crystal & symmetry & theory & remark & result \\
\hline
ScMnCo & P4mm & r2SCAN meta-GGA & the magnetic order is undecided & largest local moment 3.96 μB; magnetisation μ$_{0M}$ 0.00 T; abs((N_↑ − N_↓)/(N_↑ + N_↓)) at E$_{F}$ 0.00 %; lowest energy among non-FM spin configurations, referenced to FM -87 meV per magnetic atom \\
La$_{2}$Ni$_{2}$S & R-3m & r2SCAN meta-GGA & the magnetic order is undecided & largest local moment 0.41 μB; magnetisation μ$_{0M}$ 0.00 T; abs((N_↑ − N_↓)/(N_↑ + N_↓)) at E$_{F}$ 0.00 %; lowest energy among non-FM spin configurations, referenced to FM 0.0 meV per magnetic atom \\
Sr$_{8}$Ca$_{8}$Y$_{7}$Ru$_{8}$O$_{45}$(BO$_{3}$) & P1 & r2SCAN meta-GGA & - & largest local moment 1.60 μB; magnetisation μ$_{0M}$ 0.00 T; lowest energy among non-FM spin configurations, referenced to FM -27 meV per magnetic atom \\
Fe$_{4}$Pt$_{5}$ & I4/mmm & r2SCAN meta-GGA & the magnetic order is undecided & largest local moment 3.34 μB; magnetisation μ$_{0M}$ 1.36 T; abs((N_↑ − N_↓)/(N_↑ + N_↓)) at E$_{F}$ 52 %; lowest energy among non-FM spin configurations, referenced to FM 2 meV per magnetic atom \\
Sc$_{7}$Co$_{8}$Sn$_{7}$ & R3 & r2SCAN meta-GGA & - & largest local moment 1.55 μB; magnetisation μ$_{0M}$ 0.00 T; abs((N_↑ − N_↓)/(N_↑ + N_↓)) at E$_{F}$ 0.00 %; lowest energy among non-FM spin configurations, referenced to FM -37 meV per magnetic atom \\
Ni15CuSb4 & P4/mmm & r2SCAN meta-GGA & the magnetic order is undecided & largest local moment 0.73 μB; magnetisation μ$_{0M}$ 0.06 T; abs((N_↑ − N_↓)/(N_↑ + N_↓)) at E$_{F}$ 10 %; lowest energy among non-FM spin configurations, referenced to FM 0.0 meV per magnetic atom \\
Ba$_{24}$Zr$_{3}$RuO$_{31}$S & P4mm & r2SCAN meta-GGA & the magnetic order is undecided & largest local moment 1.20 μB; magnetisation μ$_{0M}$ 0.02 T; lowest energy among non-FM spin configurations, referenced to FM 0.0 meV per magnetic atom \\
LaHfSb & I4/mmm & r2SCAN meta-GGA & - & largest local moment 0.20 μB; magnetisation μ$_{0M}$ 0.00 T; abs((N_↑ − N_↓)/(N_↑ + N_↓)) at E$_{F}$ 0.00 %; lowest energy among non-FM spin configurations, referenced to FM -4 meV per magnetic atom \\
Eu$_{3}$GaO & P4/mbm & r2SCAN meta-GGA & - & largest local moment 6.69 μB; magnetisation μ$_{0M}$ 0.00 T; abs((N_↑ − N_↓)/(N_↑ + N_↓)) at E$_{F}$ 0.00 %; lowest energy among non-FM spin configurations, referenced to FM -10 meV per magnetic atom \\
CoNiGe & P6$_{3}$/mmc & r2SCAN meta-GGA & - & largest local moment 1.08 μB; magnetisation μ$_{0M}$ 0.00 T; abs((N_↑ − N_↓)/(N_↑ + N_↓)) at E$_{F}$ 0.00 %; lowest energy among non-FM spin configurations, referenced to FM -24 meV per magnetic atom \\
Cs$_{5}$Ge$_{3}$ & P1 & r2SCAN meta-GGA & the magnetic order is undecided & largest local moment 0.04 μB; magnetisation μ$_{0M}$ 0.01 T; abs((N_↑ − N_↓)/(N_↑ + N_↓)) at E$_{F}$ 14 % \\
delta-Mn$_{2}$GeO$_{4}$ & - & r²SCAN+U & - & largest local moment 4.19 μB; magnetisation μ$_{0M}$ 0.00 T; lowest energy among non-FM spin configurations, referenced to FM -75 meV per magnetic atom \\
Ni$_{5}$Nb$_{3}$O$_{12}$ & R3 & r²SCAN+U & the magnetic order is undecided & largest local moment 1.68 μB; magnetisation μ$_{0M}$ 0.05 T; lowest energy among non-FM spin configurations, referenced to FM -3 meV per magnetic atom \\
PdTi2AsTe2 & R-3m & r2SCAN meta-GGA & the magnetic order is undecided & largest local moment 0.22 μB; magnetisation μ$_{0M}$ 0.00 T; abs((N_↑ − N_↓)/(N_↑ + N_↓)) at E$_{F}$ 0.00 %; lowest energy among non-FM spin configurations, referenced to FM -1 meV per magnetic atom \\
MgTaN$_{2}$ & P6$_{3}$/mmc & r2SCAN meta-GGA & the magnetic order is undecided & largest local moment 0.25 μB; magnetisation μ$_{0M}$ 0.20 T; abs((N_↑ − N_↓)/(N_↑ + N_↓)) at E$_{F}$ 61 %; lowest energy among non-FM spin configurations, referenced to FM 1 meV per magnetic atom \\
Ni3Pt5 & P-3m1 & r2SCAN meta-GGA & the magnetic order is undecided & largest local moment 1.07 μB; magnetisation μ$_{0M}$ 0.42 T; abs((N_↑ − N_↓)/(N_↑ + N_↓)) at E$_{F}$ 6 %; lowest energy among non-FM spin configurations, referenced to FM -1 meV per magnetic atom \\
Ni$_{2}$Mn$_{2}$Th$_{5}$N$_{9}$ & Immm & r²SCAN+rVV10 & - & largest local moment 2.61 μB; magnetisation μ$_{0M}$ 0.00 T; abs((N_↑ − N_↓)/(N_↑ + N_↓)) at E$_{F}$ 0.00 %; lowest energy among non-FM spin configurations, referenced to FM -124 meV per magnetic atom \\
CeOs$_{2}$B$_{2}$ & Fddd & r2SCAN meta-GGA & the magnetic order is undecided & largest local moment 0.54 μB; magnetisation μ$_{0M}$ 0.07 T; abs((N_↑ − N_↓)/(N_↑ + N_↓)) at E$_{F}$ 66 %; lowest energy among non-FM spin configurations, referenced to FM 2 meV per magnetic atom \\
Eu$_{2}$BiO & I4/mcm & r²SCAN+rVV10 & - & largest local moment 6.56 μB; magnetisation μ$_{0M}$ 1.55 T; abs((N_↑ − N_↓)/(N_↑ + N_↓)) at E$_{F}$ 93 %; lowest energy among non-FM spin configurations, referenced to FM 12 meV per magnetic atom \\
Th$_{2}$Co$_{2}$In & Immm & r2SCAN meta-GGA & - & largest local moment 1.22 μB; magnetisation μ$_{0M}$ 0.13 T; abs((N_↑ − N_↓)/(N_↑ + N_↓)) at E$_{F}$ 24 %; lowest energy among non-FM spin configurations, referenced to FM 4 meV per magnetic atom \\
CaMnO$_{4}$ & I4$_{1}$/amd & r²SCAN+U & - & largest local moment 0.89 μB; magnetisation μ$_{0M}$ 0.14 T; lowest energy among non-FM spin configurations, referenced to FM 9 meV per magnetic atom \\
Ti4VC2N3 & C2/m & r2SCAN meta-GGA & - & largest local moment 1.19 μB; magnetisation μ$_{0M}$ 0.00 T; abs((N_↑ − N_↓)/(N_↑ + N_↓)) at E$_{F}$ 0.00 %; lowest energy among non-FM spin configurations, referenced to FM -63 meV per magnetic atom \\
KCr$_{3}$Ir$_{2}$S$_{8}$ & C2/m & r2SCAN meta-GGA & the magnetic order is undecided & largest local moment 2.77 μB; magnetisation μ$_{0M}$ 0.40 T; lowest energy among non-FM spin configurations, referenced to FM 0.0 meV per magnetic atom \\
CrRe2N2 & Pbcm & r2SCAN meta-GGA & - & largest local moment 2.36 μB; magnetisation μ$_{0M}$ 0.00 T; abs((N_↑ − N_↓)/(N_↑ + N_↓)) at E$_{F}$ 0.00 %; lowest energy among non-FM spin configurations, referenced to FM -308 meV per magnetic atom \\